DFT results

## AsGaIn5P5 (No. 156)
r2SCAN results
calculated band-gap energy: 0.53 eV

## In2AlNSb2 (P3m1)
HSE12s results
calculated band-gap energy: 0.00 eV

## SrRuO3 (I4/mcm), -2% uniaxial strain along [001]
r2SCAN+SOC results
calculated band-gap energy: 0.00 eV
lab value: unstrained SrRuO3 (phase not stated): band gap = 0 eV (metallic, no gap)

## As2AuCs4Cu (No. 12)
HSE06 results
calculated band-gap energy: 1.57 eV

## half-Heusler GeIrNb, +3% [111] uniaxial strain, lateral dimensions fixed
HSE06 results
calculated band-gap energy: 1.25 eV

## KNa2O3PS (No. 8)
r2SCAN+D3(BJ) results
calculated band-gap energy: 4.68 eV

## Al5As6In2Sb (No. 160), -2.25% equibiaxial strain in (0001)
sX-LDA results
calculated band-gap energy: 0.00 eV

## hexagonal Gd2O3 (P-3m1), -2.4% biaxial strain in the (10-10) plane
PBEsol+SOC results
calculated band-gap energy: 2.96 eV
lab value: unstrained Gd2O3 (bixbyite, Ia-3): band gap = 5.3 eV

## BaC2Fe2 (No. 139), -3% equibiaxial strain in (001)
HSE06 results
calculated band-gap energy: 0.00 eV

## MgNOSc (No. 123), under 10 GPa
HSE06 results
calculated band-gap energy: 1.90 eV

## GaMoPd (No. 187)
HSE06 results
calculated band-gap energy: 0.00 eV

## Hg3PbS3Te (No. 31)
r2SCAN-L results
calculated band-gap energy: 0.85 eV

## HfRuZnZr (No. 139)
HISS results
calculated band-gap energy: 0.00 eV

## ordered K0.25Na1.75Se (No. 215)
HSE06 results
calculated band-gap energy: 3.01 eV

## Sr2PdSe (R-3m)
B1WC results
calculated band-gap energy: 1.22 eV

## CaSbS2Br (C2/m)
optB88-vdW results
calculated band-gap energy: 1.54 eV

## IInTe (No. 2)
optPBE-vdW results
calculated band-gap energy: 1.03 eV

## 15R-ZnS (R3m), +1.5% biaxial strain in the (0001) plane
HSE06 results
remark: doubtful: a label or description may not fit the structure that was computed
calculated band-gap energy: 3.33 eV
lab value: unstrained ZnS (phase not stated): band gap = 3.8 eV (direct)

## Cd2HgMgSe4 (No. 121), -2.4% equibiaxial strain in (001)
DD-r2SCANH results
calculated band-gap energy: 1.90 eV

## Ba2Ca4P2SbAs (I4mm)
HSE06 results
calculated band-gap energy: 2.31 eV

## C3HfNbTi (No. 44)
r2SCAN results
calculated band-gap energy: 0.00 eV

## Cl2Fe2OS2Sr2 (No. 139), ε_[001] = +1%, uniaxial
HSE06 results
remark: doubtful
calculated band-gap energy: 1.88 eV

## CuPSb2Ti2 (No. 8)
PBEsol+DMFT results
calculated band-gap energy: 0.00 eV

## CMgZr2 (No. 160), in the MgTi2C lattice
HSE06 results
calculated band-gap energy: 0.00 eV